DFT results

Ag2BaIn4Rh (R-3m), (11-20) face, 11.5 Å thick by HSE06 → work function 3.73 eV
Ca3Cu4Si2 (C2/m), (010) face, 6.0 Å thick by AM05 → density of states within about 0.2 eV of the Fermi level 0.741 states/eV per atom
Al4GaPt (I41/amd), (110) face, 10.5 Å thick by r2SCAN+SOC → surface energy 1.36 J/m2
P2PdRhSr (I-4m2), (100) face, 8.3 Å thick by HSE06 → density of states within about 0.2 eV of the Fermi level 0.331 states/eV per atom